We ran hybrid DFT (HSE06) on O interstitial near the amorphous HfO₂/amorphous In₂O₃ interface (in amorphous HfO₂, 2.5 Å away from interface 1, relaxed coordination 2 × Hf + 1 × O in charge state +2 and 3 × Hf in charge state -2) (remark: one site in one model; a metastable level; its depth differs with its charge; this method missed its lab check) and found that its transition level above valence band of amorphous In2O3 (+2/+1) is 1.51 eV, its transition level below conduction band of amorphous In2O3 (+2/+1) is 0.53 eV, its transition level above valence band of amorphous HfO2 (+2/+1) is 1.79 eV and its transition level below conduction band of amorphous HfO2 (+2/+1) is 3.77 eV.